compound	space group	case	theory	remark	result
Si-terminated Mo₃Si(110) slab carrying adsorbed Mo(N(CH₃)₂)	-	-	rev-vdW-DF2	this method missed its lab check	formation energy referenced to solid Mo and gas-phase CH₄, NH₃ and H₂ 1.71 eV
Sc-doped monoclinic ZrO₂ (P21/c) with Sc on 12.5% of cation sites and charge-compensating vacancies on 3.12% of O sites	-	stress-free, Zr₂₈Sc₄O₆₂ SQS supercell, one configuration	r2SCAN	-	⟨ε^S⟩, static relative permittivity 19.4; minimum principal value of the static relative permittivity tensor at fixed strain 16.6; intermediate principal static dielectric constant at constant strain 20.3; highest principal static relative permittivity at constant strain 21.2
Ir	Fm3̄m, No. 225	free-standing (111) nanofilm (thickness 1.78 nm), thickness: 8 atomic layers, top-side adsorbate: ordered H at 7.8 atoms/nm², temperature: 300 K, transport direction: [12̄1]	r2SCAN	not checked against measurements	width-normalized ballistic conductance at ΔEF = -0.2 eV 34.9 G₀/nm; width-normalized ballistic conductance at ΔEF = -0.1 eV 34.4 G₀/nm; width-normalized ballistic conductance at ΔEF = +0.1 eV 32.6 G₀/nm; width-normalized ballistic conductance at ΔEF = +0.2 eV 34.6 G₀/nm
amorphous In-Ga-Zn oxide (In:Ga:Zn = 3:1:1)	-	Zn atom (bonded to 4 O; 2.71 Å from the defect) at interstitial H (charge -1; as a hydroxyl; nearest metals Ga at 2.4 Å, Zn at 2.7 Å, Ga at 2.8 Å, Zn at 2.8 Å and Zn at 3.0 Å)	HSE06 on r2SCAN geometries	such values missed their lab check; a learned potential made the glass; it may ionize in a larger cell; metals trap two of the electrons, and in HSE06 such forms are almost never as stable as charge +1; includes a lasting rearrangement of the glass	C_Q (e²qQ/h) of ⁶⁷Zn -15.7 MHz